When orthorhombic YF3(010)/cubic SiC2N4(100) is calculated with r2SCAN+rVV10, the work of separation is 0.781 J/m², the shortest distance across is 1.65 Å and the interface dipole is -1.72 eV. When face-centered cubic Rh(110)/orthorhombic InS(100) is calculated with r2SCAN+rVV10 (remark: this method failed a lab check: work of separation), the work of separation is 2.61 J/m². When rhombohedral RbTmS2(0001)/trigonal MgI2(0001) is calculated with r2SCAN+rVV10, the work of separation is 0.150 J/m², the shortest distance across is 3.88 Å and the interface dipole is -0.474 eV. When tetragonal Ba4Sb2O(001)/cubic Cs2SnCl6(100) is calculated with r2SCAN+rVV10, the work of separation is 0.201 J/m², the shortest distance across is 3.08 Å and the interface dipole is 0.428 eV.